{"formula": "InSnBi", "case": "(100) film, about 9 Å thick, with Au for the outermost In", "xc": "vdW-DF", "remark": "doubtful", "density of states within about 0.2 eV of the Fermi level [states/eV per atom]": 0.514}
{"formula": "Nb₃V₅ intermetallic", "sg": "Cmmm", "xc": "r2SCAN", "density of states within about 0.2 eV of the Fermi level [states/eV per atom]": 1.343}
{"formula": "MgRh₂Al intermetallic", "sg": "P4/mmm", "case": "(110)-oriented surface, 10.6 Å film", "xc": "PBEsol", "density of states within about 0.2 eV of the Fermi level [states/eV per atom]": 0.403}
{"formula": "La6IrSn2", "sg": "P-62m", "xc": "HISS", "density of states within about 0.2 eV of the Fermi level [states/eV per atom]": 0.988}
{"formula": "strontium palladium silicide SrPd₂Si₂", "sg": "I4/mmm", "case": "(100)-oriented surface, 6.4 Å film", "xc": "AM05", "density of states within about 0.2 eV of the Fermi level [states/eV per atom]": 0.481}
{"formula": "BaCuAlSi2", "sg": "I-4m2", "case": "(100) surface, 6.5 Å film", "xc": "optB86b-vdW", "remark": "doubtful: the average over energy may be far from the value at the Fermi level itself, and can even change the other way", "density of states within about 0.2 eV of the Fermi level [states/eV per atom]": 0.420}
{"formula": "PtPd2Ge4", "sg": "R-3m", "case": "(10-11) surface, 13.5 Å film", "xc": "GAM", "density of states within about 0.2 eV of the Fermi level [states/eV per atom]": 0.388}
{"formula": "Mg2Sc3Pd4", "case": "(0001) film, about 9 Å thick (on the ordered crystal's own axes), with Hf for the outermost Sc", "xc": "SOGGA", "density of states within about 0.2 eV of the Fermi level [states/eV per atom]": 0.821}